DFT results

antifluorite Li₂Te [#225] (P = 4.5 GPa) was studied in PBE, where its calculated direct band gap equals 3.795 eV.